Computed values

| crystal | symmetry | theory | result |
|---|---|---|---|
| CsNa$_{3}$P$_{4}$O$_{12}$·4H$_{2}$O | Imm2 | r2SCAN + spin-orbit coupling | valence spin splitting 0.00 meV; conduction spin splitting 0.00 meV |
| NiUSe$_{3}$ | Pnma | r²SCAN | nearest neighbours (Ni–Se) 2.37 Å; nearest neighbours (U–Se) 2.91 Å |
| YAu$_{3}$F$_{12}$ | R$\bar{3}$c | r²SCAN | nearest neighbours (Au–F) 1.90 Å; nearest neighbours (Y–F) 2.30 Å |
| Ta$_{3}$VMo$_{4}$ | P4/mmm | r²SCAN | reflectance (450 nm) 54 %; reflectance (550 nm) 53 %; reflectance (633 nm) 55 %; reflectance (650 nm) 56 % |